Simulation summary

With BEEF-vdW, we obtain for ordered In$_{0.5}$Ga$_{0.25}$Al$_{0.25}$As (space group P$\bar{4}$m2) (remark: without LO-TO splitting) a highest Γ-point phonon frequency of 340 cm^-1.
With DFT (r2SCAN), we obtain for Al$_{2}$ZnAgCa (space group Imm2) an intrinsic resistivity at 300 K of 12.2 μΩ-cm.
With r2SCAN+rVV10, we obtain for InVSbF$_{6}$ (space group P3) a largest on-site spin moment of 2.355 μ_B.
With DFT (r2SCAN), we obtain for ZnHg$_{2}$Cd$_{3}$S$_{6}$ (space group P3m1) (remark: without LO-TO splitting) a highest Γ-point phonon frequency of 322 cm^-1.